Formula	Symmetry	Case	Theory	IP [eV]	experiment
Rb₂CdF₂Cl₂(100) surface	I4/mmm	d_slab = 6.9 Å	r2SCAN+D3(BJ)-ATM	6.17	-
Sr₂GeO₄ (strontium orthogermanate)	Fddd	(010) slab, d_slab = 7.8 Å	HISS	7.01	-
Ga₃AlBAs₅(010) surface	Cm	d_slab = 5.8 Å	sX-LDA	5.61	-
Cs₂HgSnTe₄ (cesium mercury tin telluride)	I4̄2m	(100) slab, d_slab = 4.5 Å	SG4	4.85	-
α-ruthenium tetraphosphide(010) surface	P2₁/c	d_slab = 11.6 Å	HSEsol	5.61	-
chalcopyrite BeGeAs₂(110) surface	-	d_slab = 11.4 Å	MS2	5.26	-
BaSnO₃ (barium stannate)	R3̄	(112̄0) slab, d_slab = 5.7 Å	r²SCAN	5.61	BaSnO3 (Pm-3m): ionisation energy 7.01 eV
Ag2CdSiSeTe3	Cm	(010) surface, 4.4 Å film	r2SCAN+D3(BJ)	5.38	-
RbSr₂BiO₅ (rubidium strontium bismuth oxide)	Immm	(100) slab, d_slab = 6.3 Å	HSE06	5.08	-
In₃Al₂Sb₅ (indium aluminum antimonide)	I4̄m2	(100) slab, d_slab = 6.8 Å	LDA	4.83	-
In₄NP₃(112̄0) surface	P3m1	d_slab = 6.0 Å	HSE06	5.76	-
In₃AsSSe₂(100) surface	Pmn2₁	d_slab = 10.3 Å	r²SCAN	5.61	-